formula	case	functional	result
third transition structure of water cleaving the Ge-O bond of Ge(OH)$_3$-OGe(OH)$_3$ (GeO$_2$ cluster model) in aqueous solution	6 further explicit waters, in pure water, associative path; at this point: H transfer	B3LYP-D4/C-PCM	Ge–O(leaving group) distance 1.998 Å; magnitude of the imaginary wavenumber 632 1/cm
gas-phase formation of GeCl$_3$OCH$_2$CH$_3$ and HCl from GeCl$_4$ and CH$_3$CH$_2$OH by protonolysis	-	ωB97X-D3(BJ)	new Ge–O bond length in the first product 1.74 Å; Mayer bond index for the Ge-O bond formed in the first product 1.12; net atomic charge of Ge in the first product by Hirshfeld partitioning 0.48 e; length of the new hydrogen–chlorine bond in the second reaction product 1.28 Å; Mayer bond order of the second product's new hydrogen–chlorine bond 0.99
fourth transition state in the aqueous cleavage of the Ge-O bond of GeF3-OSi(OH)3 (a cluster model of a silicate of Ge) by F⁻	3 further explicit waters, etchant at 1 mol/L, associative path; at this point: Ge-O breaks	B3LYP-D4/C-PCM	Ge–O(leaving group) distance 2.883 Å; magnitude of the imaginary wavenumber 63 1/cm
the first transition state in the aqueous cleavage of the Ge-O bond of Ge(OH)3-OGe(OH)3 (a cluster model of GeO2) by OH⁻	no further explicit waters, etchant at 1 mol/L, associative path; at this point: Ge-O forms and H transfer	B3LYP-D4/C-PCM	Ge–O(leaving group) distance 1.794 Å; magnitude of the imaginary wavenumber 231 1/cm; Ge-O distance (forming bond) 2.153 Å; angle between the forming bond and the leaving-group bond 87 degrees
first activated complex formed as HF splits the germanium–oxygen bond of Ge(OH)$_3$-OGe(OH)$_3$ (a cluster mimicking GeO$_2$) in aqueous solution	6 further explicit waters, etchant at 1 mol/L, associative path; at this point: Ge-F forms	B3LYP-D4/C-PCM	Ge–O(leaving group) distance 1.771 Å; magnitude of the imaginary wavenumber 94 1/cm; Ge-F distance (forming bond) 2.516 Å; angle between the forming bond and the leaving-group bond 81 degrees